First-principles data

* Ca3Au2Bi (P-3m1): r2SCAN enthalpy of formation -0.88 eV atom⁻¹
* LiCrPO4 (P21/m): r²SCAN+U enthalpy of formation -2.41 eV atom⁻¹
* GaAlS3 (C2/m): r²SCAN+rVV10 enthalpy of formation -0.93 eV atom⁻¹
* NbV4Ga (Cmmm): r2SCAN enthalpy of formation -0.11 eV atom⁻¹
* HgNiCl5 (C2/c): r²SCAN+U+rVV10 enthalpy of formation -0.63 eV atom⁻¹
* La2Pu2O7 (Fd-3m): r²SCAN+U enthalpy of formation -3.66 eV atom⁻¹
* PdCuAu5 (Cmmm): r2SCAN enthalpy of formation 0.03 eV atom⁻¹
* La2RhPd3Ga4 (P-4m2): r2SCAN enthalpy of formation -0.87 eV atom⁻¹
* C10H14CoN2O10P2 (P21/c): r²SCAN+rVV10 enthalpy of formation -0.67 eV atom⁻¹
* Cu5Ge2S7 (Cc): r2SCAN enthalpy of formation -0.42 eV atom⁻¹
* Na2CoFeF8 (Cmmm): r²SCAN+U enthalpy of formation -2.62 eV atom⁻¹
* RbThTe2Cl (P21/m): r²SCAN+rVV10 enthalpy of formation -1.75 eV atom⁻¹